{"formula": "Ce-doped t-ZrO₂ (P42/nmc, 25% Ce on cation sites)", "case": "stress-free, one quasi-random Zr24Ce8O64 cell", "xc": "HSE06 on r2SCAN+rVV10 geometries", "remark": "the same calculation in r2SCAN+rVV10 missed its lab check; the polar phase is strongly distorted", "ΔE relative to the polar Pca2_1 phase [meV per formula unit]": -6.6}
{"formula": "clean (110) surface of molybdenum", "case": "Cl atom (bonded to 3 Mo of the surface; one of 4 alike) of reacted SnCl4 (split into Sn (on Mo) and 4 × Cl (on Mo)), coverage 0.89 per nm²", "xc": "r2SCAN on r2SCAN+rVV10 geometries", "remark": "other products may be lower", "Q_Bader of Cl (ground state) [e]": -0.64, "Cl Bader charge (core-hole state, incl. hole charge) [e]": -0.12, "number of electrons gained by the adsorbate on core-hole formation from Bader analysis, which overestimates the charge transfer": 0.60, "difference between the highest and lowest initial-state Cl 2p3/2 shifts of like atoms [eV]": 0.22}
{"formula": "ordered In₀.₁₂₅Al₀.₈₇₅N", "sg": "Cm, no. 8", "case": "Asᵢ center, an ordered alloy", "xc": "DD-RSH-CAM", "remark": "a lower state may be missing; this method missed its lab check", "lowest stable charge state q [e]": -1}
{"formula": "an adlayer of atomic N on Al-terminated γ-TiAl(110)", "case": "1.37 nm² cell", "xc": "rev-vdW-DF2", "remark": "the surface itself rearranges; may be far too high, as forms that rebuild the surface were set aside", "WF at 14.6 per nm² [eV]": 3.92}
{"formula": "otherwise H-saturated Ge(110) surface", "case": "band of the rock of SiH3 bonded to Ge (2 modes per cell) at the reacting site before the step SiH3* → SiH* + H2(g) (at two bonded surface atoms (Ge-SiH3 and Ge-H)), 1.4 nm² cell", "xc": "r2SCAN+rVV10", "intensity-weighted average harmonic wavenumber [cm^-1]": 496, "harmonic frequency with H replaced by D [cm^-1]": 370}
{"formula": "amorphous In-Ga-Zn oxide (In:Ga:Zn = 1:1:2)", "case": "90 O atoms, defect-free, quenched sample 1", "xc": "r2SCAN with semicore states", "remark": "such values missed their lab check; a learned potential made the glass", "absolute oxygen-17 quadrupolar coupling C_Q averaged over all oxygen atoms [MHz]": 3.51, "mean absolute ¹⁷O quadrupolar coupling constant C_Q over the 40 sites coordinated by 3 metal atoms [MHz]": 4.67, "mean absolute ¹⁷O quadrupolar coupling constant C_Q over the 50 sites coordinated by 4 metal atoms [MHz]": 2.59}
{"formula": "gas-phase dissociative ionization e⁻ + Hdmae → (CH3)2NCHCH2OH + H⁺ + 2 e⁻", "case": "parent molecule: 2-dimethylaminoethanol", "xc": "B2GP-PLYP-D3(BJ)//ωB97X-D3(BJ)", "remark": "this method's mean absolute error is over its lab check's limit", "0 K thermochemical threshold energy [eV]": 17.37}
{"formula": "amorphous SiO₂ with a surface Si-CH₃ density of 4.1 nm⁻²", "case": "surface C atom (bonded to 3 H, and to C of the adsorbate; 1.8 Å below the adsorbate-free surface's top heavy atom) beside reacted benzaldehyde (turned into C8H9O (with CH3 from the slab, on Si)), coverage 0.69 per nm²", "xc": "r2SCAN on r2SCAN+rVV10 geometries", "remark": "one small patch, and a learned potential made the glass; other products may be lower", "Q_Bader of C (ground state) [e]": 0.03, "C Bader charge (core-hole state, incl. hole charge) [e]": -1.09}